crystal; space group; system; theory; remark; result
ordered Hf₀.₅Zr₀.₅O₂; Pmmn; -1% [100] uniaxial strain; DFT-LDA; doubtful; reciprocal of the direction-averaged inverse hole effective mass 1.143 m0
ordered Ta₀.₅Nb₀.₅C; P6̄; under 8 GPa; GGA-PBE; -; "a-axis length 5.231 Å; cell parameter along the c axis 5.992 Å; density 10.45 g/cc; mean NN distance 2.151 Å; minimum distance from Nb to its nearest neighbors 2.139 Å; first-shell Nb bond distance (max.) 2.180 Å"
In₃AsSb₂; I4̄m2; -; PBE0; doubtful: the run may have ended in a false, metastable or unconverged electronic or spin state; computed min. direct gap 0.328 eV
Mg₅AgAuZn₅; Pm; biaxial ε∥ = -1%, (010) plane; GGA-PBEsol; -; average volume per atom 17.5 Å³/atom